| Compound | System | Theory | Remark | Result |
|---|---|---|---|---|
| interstitial H in amorphous In-Ga oxide (In:Ga = 1:1) | 180-atom sample no. 7, Fermi level at the conduction band minimum, against ½H2 | r2SCAN meta-GGA | a learned potential made the glass; not checked against measurements; includes a lasting rearrangement of the glass | minimum E_form over sites (q = -1, hydroxyl next to 2 trapped electrons) 0.10 eV |
| interstitial H in amorphous InGaZnO4 (cooled at 270 K/ps) | 168-atom sample no. 6, Fermi level at the conduction band minimum, against ½H2 | DD-PBE0 | a learned potential made the glass; not checked against measurements | formation energy of the most favorable site in the +1 charge state -0.82 eV; formation energy of the charge -1 defect at its most stable site, with only hydrides counted in the -1 state 0.29 eV |
| a-Ga-Zn-O (Ga:Zn = 1:5) containing an H_i defect | 150-atom sample no. 1, Fermi level at the conduction band minimum, against ½H2 | r2SCAN meta-GGA | a learned potential made the glass; not checked against measurements; includes a lasting rearrangement of the glass | minimum E_form over sites (q = -1, hydroxyl next to 2 trapped electrons) 0.13 eV |
| oxygen vacancy in amorphous In–Ga–Zn–O (In:Ga:Zn = 1:4:1) | 174-atom sample no. 3, Fermi level at the conduction band minimum, against ½O2 | HSE06 hybrid DFT | a learned potential made the glass; not checked against measurements | formation energy of the most favorable site in the +2 charge state 2.96 eV; formation energy of the most favorable site in the 0 charge state 2.65 eV |